First-principles data

An O atom (of a hydroxyl; neighbours Zn at 1.96 Å (which has 4 O), In at 2.17 Å (6 O); H at 0.983 Å; 0.98 Å from the defect) at interstitial H (charge +1; as a hydroxyl; nearest metals Zn at 2.3 Å, Ga at 2.4 Å, In at 2.5 Å, In at 2.8 Å and Zn at 3.0 Å) in amorphous InGaZnO4 (cooled at 3 K/ps) (1 eV broadening, energy scale calibrated to ZnO's measured peak) was studied in r2SCAN with a full core hole (remark: such values missed their lab check; a learned potential made the glass; includes a lasting rearrangement of the glass), where its E_onset (O K-edge, σ = 0.25 Mb) equals 533.42 eV, its O K-edge XAS centroid (528–548 eV) equals 538.93 eV, its X-ray absorption peak energy Ep (O K edge, 1st of 2 peaks) equals 536.6 eV and its O K-edge XAS peak position (peak 2 of 2) equals 538.5 eV. Within LAK with a full core hole on r2SCAN geometries, an O atom (neighbours Zn at 1.92 Å (which has 4 O), In at 2.04 Å (6 O), In at 2.06 Å (6 O)) in amorphous oxide with a metal composition of In:Ga:Zn = 5:1:3 (defect-free, quenched sample 4, 1 eV broadening, energy scale calibrated to ZnO's measured peak) (remark: such values missed their lab check; a learned potential made the glass) is found to have an E_onset (O K-edge, σ = 0.25 Mb) of 531.40 eV, an O K-edge XAS centroid (528–548 eV) of 538.46 eV, a X-ray absorption peak energy Ep (O K edge, 1st of 4 peaks) of 533.1 eV, an O K-edge XAS peak position (peak 2 of 4) of 535.8 eV, an energy of the 3rd of 4 peaks in the O K-edge XAS spectrum of 537.3 eV and an energy of the 4th of 4 peaks in the oxygen K-edge X-ray absorption spectrum of 547.2 eV.